{"compound": "CuMgGe2O6", "space_group": "C2/c", "method": "DFT (r2SCAN)", "electron effective mass at 5° from the normal to the ab plane [m_0]": 14, "electron effective mass along b [m_0]": 32}
{"compound": "K3Mn2Br3Cl4", "space_group": "Immm", "method": "r²SCAN+U+rVV10", "electron effective mass along b [m_0]": 0.58, "a-axis electron effective mass [m_0]": 0.67, "electron effective mass along c [m_0]": 3.2}
{"compound": "SrIrVO6", "space_group": "C2", "method": "DFT (r2SCAN)", "electron effective mass at 2° from the c axis [m_0]": 10, "electron effective mass along b [m_0]": 24, "electron effective mass at 2° from the normal to the bc plane [m_0]": 48}
{"compound": "monoclinic Sr6CoRu2O12", "space_group": "C2/m", "method": "r²SCAN+U", "electron effective mass along b [m_0]": 17}
{"compound": "trigonal BaMgHgCl6", "space_group": "P312", "method": "r²SCAN+rVV10", "me* in the ab plane [m_0]": 0.86, "electron effective mass along c [m_0]": 0.80}
{"compound": "C14H17ClN2OS2", "space_group": "P-1", "method": "r²SCAN+rVV10", "effective electron mass at 8° to the a direction [m_0]": 9.7, "electron effective mass at 10° from the normal to the ab plane [m_0]": 20}
{"compound": "ferroelectric RbH2AsO4", "method": "DFT (r2SCAN)", "electron effective mass along b [m_0]": 0.51, "a-axis electron effective mass [m_0]": 0.51, "electron effective mass along c [m_0]": 0.58}
{"compound": "orthorhombic ordered Rb0.5K0.5C", "space_group": "Pnma", "method": "DFT (r2SCAN)", "electron effective mass along b [m_0]": 0.91, "a-axis electron effective mass [m_0]": 1.5, "electron effective mass along c [m_0]": 3.5}
{"compound": "PbCrIO6", "space_group": "P312", "method": "DFT (r2SCAN)", "me* in the ab plane [m_0]": 1.6, "electron effective mass along c [m_0]": 1.1}
{"compound": "orthorhombic sodium monophosphide", "space_group": "P212121", "method": "DFT (r2SCAN)", "a-axis electron effective mass [m_0]": 0.26, "electron effective mass along c [m_0]": 0.60, "electron effective mass along b [m_0]": 1.8}
{"compound": "monoclinic AgAlP2Se6", "space_group": "C2", "method": "r²SCAN+rVV10", "electron effective mass at 3° from the normal to the ab plane [m_0]": 0.68, "effective electron mass m*e (⊥ to that direction) [m_0]": 0.21}
{"compound": "trigonal NaTl3Zn2F8", "space_group": "P-3m1", "method": "DFT (r2SCAN)", "me* in the ab plane [m_0]": 0.73, "electron effective mass along c [m_0]": 0.50}
{"compound": "Sr3Th2PuAs6", "space_group": "C2/m", "method": "r²SCAN+rVV10", "electron effective mass along b [m_0]": 6.5, "electron effective mass along a direction 3° from [101] [m_0]": 8.9, "electron effective mass along a direction 3° from [10−1] [m_0]": 14}
{"compound": "triclinic CrSn2F6", "space_group": "P-1", "method": "r²SCAN+U+rVV10", "electron effective mass along a direction 12° from [1−11] [m_0]": 0.89, "electron effective mass at 22° from the normal to the ac plane [m_0]": 1.3, "electron effective mass along a direction 20° from [10−1] [m_0]": 2.5}
{"compound": "orthorhombic BaReO4Cl", "space_group": "Pmn21", "method": "DFT (r2SCAN)", "electron effective mass along c [m_0]": 6.6, "a-axis electron effective mass [m_0]": 14}
{"compound": "orthorhombic La2AgAlS5", "space_group": "Cmc21", "method": "DFT (r2SCAN)", "a-axis electron effective mass [m_0]": 0.54, "electron effective mass along c [m_0]": 1.1, "electron effective mass along b [m_0]": 11}
{"compound": "monoclinic ordered Zr0.5Ti0.5CoSb", "space_group": "Pm", "method": "DFT (r2SCAN)", "electron effective mass along b [m_0]": 1.7, "effective electron mass at 5° to the a direction [m_0]": 1.7, "electron effective mass at 5° from the normal to the ab plane [m_0]": 1.8}
{"compound": "ZrGeTe3Se", "space_group": "Cmc21", "method": "r²SCAN+rVV10", "a-axis electron effective mass [m_0]": 0.33, "electron effective mass along c [m_0]": 0.48, "electron effective mass along b [m_0]": 2.7}
{"compound": "RbFeCl4", "space_group": "Pnma", "method": "r²SCAN+U+rVV10", "electron effective mass along b [m_0]": 34}
{"compound": "trigonal La2NiSiI2", "space_group": "P3m1", "method": "r²SCAN+rVV10", "me* in the ab plane [m_0]": 3.7, "electron effective mass along c [m_0]": 14}
{"compound": "NaSn4(PO4)3", "space_group": "R3c", "method": "DFT (r2SCAN)", "me* in the ab plane [m_0]": 2.5, "electron effective mass along c [m_0]": 2.1}
{"compound": "monoclinic Na3Ba2USe6", "space_group": "C2/m", "method": "r²SCAN+rVV10", "electron effective mass along b [m_0]": 4.7, "a-axis electron effective mass [m_0]": 9.0}
{"compound": "Na2MnGeCl6", "space_group": "R3", "method": "r²SCAN+U", "me* in the ab plane [m_0]": 2.3, "electron effective mass along c [m_0]": 1.6}
{"compound": "monoclinic Na3Tm2BiTe6", "space_group": "C2/m", "method": "r²SCAN+rVV10", "electron effective mass along a direction 8° from [101] [m_0]": 0.66, "electron effective mass along b [m_0]": 0.96, "electron effective mass along a direction 10° from [10−1] [m_0]": 0.99}
{"compound": "monoclinic PuSeF", "space_group": "P21/m", "method": "DFT (r2SCAN)", "a-axis electron effective mass [m_0]": 2.6, "electron effective mass along b [m_0]": 12}
{"compound": "trigonal Bi2Ge2S5", "space_group": "P-3m1", "method": "r²SCAN+rVV10", "me* in the ab plane [m_0]": 0.18, "electron effective mass along c [m_0]": 8.6}
{"compound": "triclinic W3TeO12", "space_group": "P1", "method": "DFT (r2SCAN)", "effective electron mass at 10° to the a direction [m_0]": 0.52, "electron effective mass at 10° from the normal to the ac plane [m_0]": 0.58, "electron effective mass at 11° from the c axis [m_0]": 1.1}
{"compound": "rhombohedral KLi2SbCl6", "space_group": "R-3", "method": "r²SCAN+rVV10", "me* in the ab plane [m_0]": 0.96, "electron effective mass along c [m_0]": 11}
{"compound": "orthorhombic CaBi2O4", "space_group": "Imma", "method": "DFT (r2SCAN)", "electron effective mass along b [m_0]": 0.57, "electron effective mass along c [m_0]": 0.83, "a-axis electron effective mass [m_0]": 0.98}
{"compound": "perovskite Mn2FeSbO6", "method": "r²SCAN+U", "electron effective mass at 9° from the normal to the ab plane [m_0]": 1.8, "electron effective mass along b [m_0]": 3.8, "effective electron mass at 9° to the a direction [m_0]": 3.9}
{"compound": "triclinic Rb2Mg(H2P2O7)2·2H2O", "space_group": "P-1", "method": "DFT (r2SCAN)", "effective electron mass at 20° to the a direction [m_0]": 0.50, "electron effective mass at 17° from the normal to the ab plane [m_0]": 0.52, "electron effective mass at 24° from the b axis [m_0]": 0.54}
{"compound": "Rb2La2PaS6", "space_group": "C2/m", "method": "r²SCAN+rVV10", "electron effective mass at 6° from the normal to the bc plane [m_0]": 2.9, "electron effective mass along b [m_0]": 3.0, "electron effective mass at 6° from the c axis [m_0]": 5.5}